Computed values

1. hexagonal Zr5Ga3 [P63/mcm]: PBE volume 20.5 A^3/atom